Computed values

With PBEsol on HSE06 geometries, we obtain for an O vacancy (charge 0; 5.6 Å into the amorphous SiO2 from the interface; nearest its centre are Si at 1.2 Å, Si at 1.3 Å and O at 2.3 Å) in a stack of SiO$_{2}$/Si(111) (remark: atoms' shifts narrowly missed their lab check; one small model of the interface) a defect-induced initial-state O 1s core-level shift for one atom 2.6 Å from the defect center of -0.09 eV, a defect-induced initial-state O 1s core-level shift for one atom 2.7 Å from the defect center of 0.13 eV, a defect-induced initial-state Si 2p core-level shift for one atom 3.0 Å from the defect center of -0.03 eV, a defect-induced initial-state O 1s core-level shift for one atom 3.0 Å from the defect center of 0.03 eV, a defect-induced initial-state Si 2p core-level shift for one atom 3.1 Å from the defect center of 0.05 eV and a defect-induced initial-state O 1s core-level shift for one atom 3.2 Å from the defect center of -0.08 eV.
With PBEsol on HSE06 geometries, we obtain for an O vacancy (charge +2; 3.1 Å into the amorphous SiO2 from the interface; nearest its centre are O at 1.3 Å, O at 2.0 Å and Si at 2.2 Å) in a stack of bilayer of a-HfO$_{2}$ on top of a-SiO$_{2}$ (remark: atoms' shifts narrowly missed their lab check; one small model of the interface; includes a wider rearrangement of the stack) a defect-induced initial-state O 1s core-level shift for one atom 3.5 Å from the defect center of 1.59 eV, a defect-induced initial-state Si 2p core-level shift for one atom 3.5 Å from the defect center of 0.85 eV, a defect-induced initial-state O 1s core-level shift for one atom 3.6 Å from the defect center of 0.56 eV, a defect-induced O 1s BE shift without final-state effects (one atom 3.7 Å from the defect center, lower signed value of the 2 site types there) of 0.36 eV and a defect-induced chemical shift of the oxygen 1s binding energy (initial state, one atom, higher-valued of 2 environments at 3.7 Å from the defect centre) of 0.70 eV.